First-principles data

## Mg3Y2 (space group P4/mmm), (1 1 0) surface plane, slab thickness = 5.3 Å
HSE06 results
E_vac − E_F: 3.5 eV